DFT results

| Compound | Space group | System | Functional | Remark | Result |
|---|---|---|---|---|---|
| aqueous complexation reaction [Al(H2O)6]³⁺ + F⁻ = [AlF(H2O)5]²⁺ + H2O | - | - | ωB97M-V/C-PCM//B3LYP-D4 with no outer waters | the same calculation in ωB97M-V/SMD missed its lab check | log K for binding at 25 °C 30.5 |
| pristine Mo(110) | - | isopropanol adsorbed, 1.12 nm² periodic slab, gas held at 10 Pa | transition-state theory on rev-vdW-DF2//r2SCAN+rVV10 | this method missed its lab check on desorption | base-10 logarithm of the equilibrium fractional coverage of the intact adsorbate at 250 °C, without reactions -3.3 |
| Mo(NH3)F5(ad) → Mo(NH2)F5(ad) + H(ad) on β-Mo2N(001) (Mo/N-terminated) | - | - | rev-vdW-DF2 | this method puts whole depositions too far uphill | ΔE of reaction with adsorbates at infinite separation 0.03 eV |
| V_O defect in the interface region of a-HfO2 on a-InGaZnO4 | - | site with 1 Ga, 1 In and 1 Zn neighbors in amorphous InGaZnO4, 6.5 Å away from interface 2 | DFT (r2SCAN) | one site in one model; one charge is only metastable; the glass itself may hold the carrier; a nearby site is lower; a lower state of another sort isn't counted; a lower structure may be missing; the same calculation in HSE06 missed its lab check | trap energy ET − EV for the +2/+1 transition, with respect to the a-InGaZnO4 valence band 1.62 eV |
| Ti_Pt in free-standing monolayer 1T-PtSe2 | - | - | r2SCAN+rVV10 | - | q at EF = E_VBM + Eg/2 0.00 e |
| CH3N adsorbate on Cu(111) | - | - | RPBE//rev-vdW-DF2 | the same calculation in rev-vdW-DF2 missed its lab check | reaction energy to form it from the gases CH4, NH3 and H2 2.30 eV |
| beta-Si3N4 | P63/m | interstitial O next to interstitial O, charge -1, spin 1/2, about C1 symmetry, nucleus: Si with 4 N at 1.72 to 1.74 Å, 2.61 Å from the atom with the most spin | r2SCAN on HSE06 geometries | the isotropic part lacks core polarization | Si-29 contact hyperfine constant -57.8 MHz; axial component b of the ²⁹Si hyperfine tensor (A∥ = a + 2b) -5.04 MHz |
| clean Si0.5Ge0.5(100)-p(2×2) surface with buckled dimers | - | one impact of a neutral 25 eV Ar atom, incident along the normal, aimed at a point 0.1 Å from the highest Si atom, on a line that passes 0.10 Å from Si 0.9 Å below the top and 1.97 Å from Ge 3.1 Å below the top, slab at 0 K, depths below the host's highest atom, negative above it | r2SCAN molecular dynamics | one trajectory, not a mean | projectile dNN (t = 1.2 fs) 3.87 Å; projectile dNN (t = 7.1 fs) 3.29 Å; projectile dNN (t = 13 fs) 2.64 Å; projectile dNN (t = 19.1 fs) 2.01 Å; projectile dNN (t = 26 fs) 1.51 Å; projectile dNN (t = 27.5 fs) 1.51 Å |
| mono-F-terminated Si(100)-(2×1) (one F bonded to each dimer atom) | - | etch step (*Si)2(*SiF)GeF + HF(g) → (*Si)(*SiF)GeF2 + *SiH (HF breaking the Ge-Si back bond; Ge in place of the reacting Si atom), 1.18 nm² surface cell | HSE06-D3(BJ)//r2SCAN+rVV10 | r2SCAN+rVV10 missed its lab check on barriers | E(TS) − E(adsorbed state) 1.98 eV; energy of the transition state relative to the isolated reactants 1.52 eV; energy barrier for the back reaction 1.24 eV |
| a 4-atom Co cluster on bare WC(0001), ending in W | - | lowest flat-lying form | r2SCAN+rVV10 | - | shortest Co-Co internuclear distance in the cluster 2.50 Å; shortest distance to a surface W atom 2.38 Å; Σq_Bader over the cluster atoms -0.83 e; net Hirshfeld spin moment of the cluster 7.2 μB; binding energy of the cluster to the surface, relative to the free cluster in the same frozen geometry (positive if bound) 11.61 eV |
| α-cristobalite SiO2 (101) with silanol number αOH = 4.9 nm⁻² (single silanols) | - | C atom (in C12H15HfO; bonded to 3 C and Hf; one of 2 alike) of the adsorbed product of the step O-Hf(MeCp)2(OMe)* + H2O → O-Hf(MeCp)2(OH)* + MeOH (earlier: Hf(MeCp)2Me(OMe) binds at O-H and loses Me as CH4), coverage 0.61 × 10¹⁴ cm⁻² | HSE06 ΔSCF on r2SCAN+rVV10 geometries | its lab check passed, but had no case like this; the product may have lower forms | C 1s core ionization energy (relative to the vacuum level of the surface with no adsorbate, calibrated using one experimental peak) 290.61 eV |
| gaseous B(iPr)Cl2 | - | name: dichloro(isopropyl)borane | binary-encounter-Bethe (BEB) theory on Hartree-Fock orbitals with an ωB97M-V threshold | not checked against measurements | 100 eV total electron ionisation (EI) cross-section 15.0 Å²; 200 eV total electron ionisation (EI) cross-section 11.8 Å²; 500 eV total electron ionisation (EI) cross-section 6.86 Å²; 1000 eV total electron ionisation (EI) cross-section 4.14 Å² |
| gaseous Bi(OH)2 | - | name: dihydroxobismuth | ωB97M-V//ωB97X-D3(BJ) | not checked against measurements | ionisation energy (vertical) 7.93 eV; adiabatic ionization energy (AIE) 7.53 eV; VEA 1.09 eV; electron affinity E(optimized neutral) − E(optimized anion) 1.36 eV; first VDE of the corresponding monoanion 1.54 eV |
| indium gallium zinc oxide (InGaZnO4) | P2/m | V(In), Ga and Zn ordered in rows, charge 0, spin 1/2, on the In site with 6 O at a mean 2.19 Å, about C1 symmetry, nucleus: Zn with 5 O at 1.92 to 2.22 Å, 2.99 Å from the atom with the most spin | PBEsol on HSE06 geometries | the state is in doubt | ⁶⁷Zn electric quadrupole coupling e²qQ/h 21.4 MHz; Voronoi spin population of the atom 0.005 electrons |
| amorphous SiCN:H with a hydrogen content of 39 at.% (simulation cell Si36N22C28H54) | - | reaction Si-H + H2S → Si-SH + H2 of one molecule with one Si-H bond, at one 1.5 Å bond picked for a low transition state, with the attacked Si bonded to 2 H, 1 N and 1 C, and the leaving H to 1 Si, in the product | r2SCAN+rVV10 | the glass is a bond-switching model | Si···S separation of the attacked centre and the guest molecule's S 2.16 Å |
| Σ9 (111)/(-1-15)[1-10] asymmetric tilt grain boundary in CsCl-type RhAl | - | - | DFT (r2SCAN) | not checked against measurements | work of separation into two free surfaces 3.16 J/m² |
| H2 adsorbed on the Si-terminated C54-TiSi2(111) surface precovered with 8.8 Si atoms/nm² | - | surface cell area 1.36 nm² | rev-vdW-DF2 | - | adsorbate net charge from Bader charge analysis -0.01 e; work-function difference between the surface with and without the adsorbate -0.01 eV; wavenumber of the stiffest harmonic adsorbate mode 4271 cm^-1 |
| (Y, Nb)-codoped t-ZrO2 (P42/nmc) with dopants on 3.12% and 3.12% of cation sites, respectively | - | zero pressure, one Zr30YNbO64 SQS | DFT (LDA) | not checked against measurements | average high-frequency dielectric constant ε∞ 5.60 |
| non-crystalline Ga2O3 | - | O atom (bonded to 3 Ga; 2.46 Å from the defect) at interstitial H (charge +1; as a hydroxyl; nearest metals Ga at 2.3 Å, Ga at 2.4 Å, Ga at 2.4 Å, Ga at 2.8 Å and Ga at 3.0 Å) | HSE06 on r2SCAN geometries | such values missed their lab check; a learned potential made the glass | ¹⁷O C_Q 5.83 MHz |
| the aqueous oxidation of the Ge-Si bond of Ge(SiH3)(OH)2-SiH3 (a cluster model of SiGe) by H2O2 | - | 6 further explicit waters, etchant at 1 mol/L, multistep oxidation | ωB97M-V/C-PCM//B3LYP-D4 | this method missed its lab check; ωB97M-V's barriers for Ge and SiGe are far above those from measured etch rates | largest free energy barrier at 25 °C measured from the reactants or any preceding minimum 88.0 kJ mol⁻¹; log10 of the pseudo-first-order Eyring rate constant per bond in s⁻¹ at 25 °C and 1 mol/L etchant -2.6 |
| the gas-phase reaction CH3NHCHCH2 → CH3NCHCH2 + H | - | - | ωB97M(2)//PBE0-D3(BJ) | not checked against measurements | ΔrH(298 K) 361.5 kJ mol⁻¹ |
| gaseous CH3CF2CH3⁺ | - | doublet, cation of: 2,2-difluoropropane | ωB97X-D3(BJ) | - | zero-point vibrational energy 2.306 eV |
| gas-phase dissociation SnH2(NHMe2)⁺ → SnH2 + HNMe2⁺ | - | - | ωB97M-V//ωB97X-D3(BJ) | not checked against measurements | energy change on dissociation at 0 K 2.14 eV |
| antiparallel bilayer of MoSe2 on WSe2 with its upper layer shifted 5/12 of the cell's long diagonal from AbA AcA stacking | - | sites lettered from the bottom, anions in capitals, strained to a common lattice, AbA BaB is at 1/3 | r2SCAN+rVV10 | not checked against measurements | relative energy with respect to AbA BaB stacking 10.60 meV per unit cell; interlayer separation measured between the facing planes of atoms 3.325 Å; potential step ΔV (upper minus lower vacuum) -32.5 mV |